Calculations on LaYGeI2 (space group R3m) with PBE+D3(BJ) yield a theoretical VBM–CBM gap of 0.24 eV.
With RPBE, we obtain for the (112̄0) surface plane of Cd1 Pb1 S1 Te1 (space group R3m, rhombohedral) (4.3 Å slab) a theoretical VBM–CBM gap of 2.25 eV.